Formula  Space group  Functional  Result
Cs2PdCl4  P4/mmm  r2SCAN+rVV10  nearest neighbours (Pd–Cl) 2.32 Å; nearest neighbours (Cs–Cl) 3.50 Å
tetragonal Ag3Rb4Cl10  No. 139  r2SCAN+rVV10  nearest neighbours (Ag–Cl) 2.51 Å; nearest neighbours (Rb–Cl) 3.23 Å
AuSn2SeS3  R-3m  r2SCAN+rVV10  nearest neighbours (Au–S) 2.37 Å; nearest neighbours (Sn–S) 2.59 Å; nearest neighbours (Sn–Se) 2.74 Å
orthorhombic SiO2  No. 46  DFT-r2SCAN  nearest neighbours (Si–O) 1.60 Å
Fr2Te5  C2/m  r2SCAN+rVV10  nearest neighbours (Te–Te) 2.78 Å; nearest neighbours (Fr–Te) 3.93 Å
tetragonal NiVKAs2  No. 119  DFT-r2SCAN  nearest neighbours (Ni–As) 2.39 Å; nearest neighbours (V–As) 2.39 Å; nearest neighbours (K–As) 3.45 Å
tetragonal SnZn4Ag5  No. 123  DFT-r2SCAN  nearest neighbours (Ag–Zn) 2.72 Å; nearest neighbours (Sn–Sn) 3.04 Å
monoclinic AmAgBr6  No. 12  r2SCAN+rVV10  nearest neighbours (Ag–Br) 2.62 Å; nearest neighbours (Am–Br) 2.71 Å
monoclinic Sn2PdSc2  No. 12  DFT-r2SCAN  nearest neighbours (Pd–Sn) 2.61 Å; nearest neighbours (Sc–Sn) 2.97 Å
orthorhombic Bi2In2K3  No. 71  r2SCAN+rVV10  nearest neighbours (In–In) 2.73 Å; nearest neighbours (In–Bi) 2.89 Å; nearest neighbours (K–Bi) 3.67 Å; nearest neighbours (K–In) 3.76 Å
Ba6Gd2W3O18  R-3m  DFT-r2SCAN  nearest neighbours (W–O) 1.84 Å; nearest neighbours (Gd–O) 2.21 Å; nearest neighbours (Ba–O) 2.74 Å
triclinic C10H7BrClNO  No. 2  r2SCAN+rVV10  nearest neighbours (C–H) 1.08 Å; nearest neighbours (C–N) 1.31 Å; nearest neighbours (C–C) 1.36 Å; nearest neighbours (C–O) 1.36 Å; nearest neighbours (C–Cl) 1.74 Å; nearest neighbours (C–Br) 2.02 Å
triclinic PdNi8V2  No. 2  DFT-r2SCAN  nearest neighbours (V–Ni) 2.40 Å; nearest neighbours (Ni–Pd) 2.50 Å
Pd8SbSe2  C2/m  DFT-r2SCAN  nearest neighbours (Pd–Se) 2.46 Å; nearest neighbours (Pd–Sb) 2.74 Å
orthorhombic Co2YCaSi4  No. 38  DFT-r2SCAN  nearest neighbours (Co–Si) 2.20 Å; nearest neighbours (Y–Si) 3.00 Å; nearest neighbours (Ca–Si) 3.02 Å
Rb4BiPu3O12  P-1  r2SCAN+U  nearest neighbours (Pu–O) 1.85 Å; nearest neighbours (Bi–O) 2.07 Å; nearest neighbours (Rb–O) 3.05 Å
orthorhombic Ir5RuV6  No. 65  DFT-r2SCAN  nearest neighbours (V–Ru) 2.63 Å; nearest neighbours (V–Ir) 2.64 Å
rhombohedral Cu5Rh3  No. 166  DFT-r2SCAN  nearest neighbours (Cu–Cu) 2.60 Å; nearest neighbours (Rh–Cu) 2.60 Å
tetragonal TcRb2Br4Cl2  No. 139  r2SCAN+rVV10  nearest neighbours (Tc–Cl) 2.36 Å; nearest neighbours (Tc–Br) 2.52 Å; nearest neighbours (Rb–Br) 3.61 Å
orthorhombic Ga5Cu6Ca3  No. 71  DFT-r2SCAN  nearest neighbours (Cu–Ga) 2.47 Å; nearest neighbours (Ca–Cu) 2.91 Å
monoclinic Cu5Rh  No. 12  DFT-r2SCAN  nearest neighbours (Cu–Cu) 2.52 Å; nearest neighbours (Rh–Cu) 2.56 Å
rhombohedral AlAu4MgSc2  No. 166  DFT-r2SCAN  nearest neighbours (Au–Al) 2.78 Å; nearest neighbours (Sc–Au) 2.84 Å; nearest neighbours (Mg–Au) 2.87 Å
monoclinic MoEuH5  No. 11  DFT-r2SCAN  nearest neighbours (Mo–H) 1.77 Å; nearest neighbours (Eu–H) 2.42 Å
Na2BiPuO6  R3  r2SCAN+U  nearest neighbours (Pu–O) 2.01 Å; nearest neighbours (Bi–O) 2.27 Å; nearest neighbours (Na–O) 2.33 Å
tetragonal ZnRb3Cl5  No. 140  r2SCAN+rVV10  nearest neighbours (Zn–Cl) 2.25 Å; nearest neighbours (Rb–Cl) 3.21 Å
TaNbCo2  P21/m  DFT-r2SCAN  nearest neighbours (Ta–Co) 2.55 Å; nearest neighbours (Nb–Co) 2.56 Å
monoclinic NpKCsS3  No. 15  r2SCAN+rVV10  nearest neighbours (Np–S) 2.52 Å; nearest neighbours (K–S) 3.03 Å; nearest neighbours (Cs–S) 3.67 Å
rhombohedral ZrMn3Na4Se8  No. 166  DFT-r2SCAN  nearest neighbours (Mn–Se) 2.63 Å; nearest neighbours (Zr–Se) 2.69 Å; nearest neighbours (Na–Se) 2.95 Å
monoclinic RhPt3Te8  No. 12  r2SCAN+rVV10  nearest neighbours (Rh–Te) 2.65 Å; nearest neighbours (Pt–Te) 2.68 Å
rhombohedral Sr3SF3  No. 148  DFT-r2SCAN  nearest neighbours (Sr–F) 2.49 Å; nearest neighbours (Sr–S) 2.99 Å
rhombohedral Pa3LiCs3Se8  No. 166  r2SCAN+rVV10  nearest neighbours (Pa–Se) 2.85 Å; nearest neighbours (Li–Se) 2.94 Å; nearest neighbours (Cs–Se) 3.55 Å
tetragonal Rh2Mg2Ge  No. 127  DFT-r2SCAN  nearest neighbours (Rh–Ge) 2.38 Å; nearest neighbours (Mg–Rh) 2.69 Å